Computed values

| Compound | Symmetry | Theory | Density of states within about 0.4 eV of the Fermi energy [states/eV per atom] | Spin polarisation of the electronic states near the Fermi level [%] | Largest atomic spin magnetic moment [Bohr magnetons] |
|---|---|---|---|---|---|
| VO2(B) | C2/m | PBEsol | 0.432 | 85.50 | 1.108 |